First-principles data

## ScBN₂ (C2/m)
PET-OMAD-S (machine-learned potential) results
ΔE_f: -1.25 eV per atom

## LaSc₃Al₈ (Cm), neutral La-on-Sc antisite (La_Sc) (next to 12 Al and 4 Sc), supercell size: 36 atoms
r2SCAN-L results
DOS within ~0.4 eV of E_F: 0.570 states/eV per atom